We ran r2SCAN+rVV10 on AgLi3S2 in Ibam and found that its hole mass in the heaviest direction is 0.99 mₑ, its holes' distance to the next band at their edge is 0.53 eV, its electrons' least distance to the next band, among the states near their edge is 0.43 eV and its holes' least distance to the next band, among the states near their edge is 0.46 eV.